Simulation summary

[HSE06+D3] LiAg2PCl6 (R3), -3% biaxial strain in the (0001) plane, other dimensions held: calculated minimum direct energy gap = 4.437 eV, E(ε) − E(0) = 5.453 meV/atom, average in-plane stress (σxx + σyy)/2 (tensile > 0) = -0.813 GPa
[GLLB-SC] PbHg2S3 (lead mercury sulfide) (P3m1, #156) (remark: doubtful): hole eff. mass (directional harmonic avg.) = 0.816 mₑ
[PBEsol] NaAu3ZrTe4 (sodium gold zirconium telluride) (P-42m, #111), -1.2% biaxial strain in the (100) plane: cell volume per atom = 29.3 Å³ per atom
[r2SCAN+rVV10] Ti2AlO (titanium aluminum oxide) (P63/mmc, #194): ΔHf = -1.65 eV atom⁻¹